| compound | symmetry | functional | result | experiment |
|---|---|---|---|---|
| O12 Sm6 W1 | R-3, no. 148 | r²SCAN shifted to the HSE06 gap | ordinary-ray index of refraction at a wavelength of 589 nm 2.10; refractive index at 589 nm for light polarized along c 2.06 | - |
| K2CdBiH | P21/m | r²SCAN+rVV10 shifted to the HSE06 gap | refractive index at 589 nm for light polarized at 37° to a 3.00; index of refraction at 589 nm for light polarized 19° from the c-axis 3.69; refractive index n_b at 589 nm 4.45 | - |
| RbKZnPb | Amm2 | r²SCAN shifted to the HSE06 gap + SOC | n (E ∥ a, λ = 589 nm) 3.79; refractive index n_b at 589 nm 2.54; refractive index at 589 nm for light polarized along c 4.46 | - |
| Ba5 In1 Te6 | C2/m, no. 12 | r²SCAN+rVV10 shifted to the HSE06 gap | refractive index at 589 nm for light polarized at 48° to a 2.70; refractive index at 589 nm in a direction 16° from the b axis 2.71; index of refraction at 589 nm for light polarized 27° from the c-axis 2.79 | - |
| Br6 Ho1 In1 Pb1 | P-31c, no. 163 | r²SCAN+rVV10 shifted to the HSE06 gap | ordinary-ray index of refraction at a wavelength of 589 nm 2.16; refractive index at 589 nm for light polarized along c 2.11 | - |
| Mn1 Se3 U1 | Cmcm, no. 63 | r²SCAN shifted to the HSE06 gap | n (E ∥ a, λ = 589 nm) 2.99; refractive index n_b at 589 nm 3.31; refractive index at 589 nm for light polarized along c 3.68 | - |
| Ba1 Cr2 O4 | Pmmn, no. 59 | r²SCAN+U shifted to the HSE06 gap | n (E ∥ a, λ = 589 nm) 2.08; refractive index n_b at 589 nm 2.05; refractive index at 589 nm for light polarized along c 2.09 | - |
| As1 Ca1 Cu1 H1 O5 | P2_12_12_1, no. 19 | r²SCAN shifted to the HSE06 gap | n (E ∥ a, λ = 589 nm) 1.83; refractive index n_b at 589 nm 1.79; refractive index at 589 nm for light polarized along c 1.78 | refractive index 1.8 (conichalcite, single crystal, at 589 nm, least principal value, natural crystal, minor V for As), refractive index 1.815 (conichalcite, at 589 nm, greatest principal value, natural sample from Guchab) |
| Ag3 Cd2 O6 Ru1 | C2/m, no. 12 | r²SCAN shifted to the HSE06 gap | n (E ∥ a, λ = 589 nm) 2.89; refractive index n_b at 589 nm 3.03; refractive index along c* at a wavelength of 589 nm 3.37 | - |
| La1 Na1 Po2 | R-3m, no. 166 | r²SCAN shifted to the HSE06 gap + SOC | ordinary-ray index of refraction at a wavelength of 589 nm 4.27; refractive index at 589 nm for light polarized along c 3.56 | - |
| N5 Np1 Sr4 | I4, no. 79 | r²SCAN shifted to the HSE06 gap | ordinary-ray index of refraction at a wavelength of 589 nm 2.63; refractive index at 589 nm for light polarized along c 2.50 | - |
| Cd2 O7 Sb2 | Imma, no. 74 | r²SCAN shifted to the HSE06 gap | n (E ∥ a, λ = 589 nm) 2.03; refractive index n_b at 589 nm 2.02; refractive index at 589 nm for light polarized along c 2.00 | - |